Calculated properties

r²SCAN+rVV10 predicts that a shorted capacitor of polar (Pca21) HfO2 (111) between Ru(0001) electrodes (6 cation planes thick, hcp Ru strained to fit the film, abrupt single-domain model, polarization counted from cubic fluorite, with 1/2 O removed and 1/2 N added for each outermost cation at its top interface, polarized toward the top interface) (remark: not checked against measurements; includes any change in the interface's reconstruction) has an energy change from the stoichiometric interface (relative to O2 and N2 at 0 K, uncorrected) of 2.02 eV per O replaced.
spin-polarized r²SCAN+rVV10 on geometries relaxed without spin predicts that an MFM capacitor at V = 0 (film: Pca21 HfO$_{2}$ (001), both electrodes: TiN (111) with Ti termination) (8 cation planes thick, rock-salt TiN strained to fit the film, abrupt single-domain model, polarization counted from cubic fluorite, with 1/2 O removed and 1/2 N added for each outermost cation at its top interface, polarized away from the top interface) (remark: not checked against measurements; includes any change in the interface's reconstruction) has an energy change from the stoichiometric interface (relative to O2 and N2 at 0 K, uncorrected) of 1.94 eV per O replaced.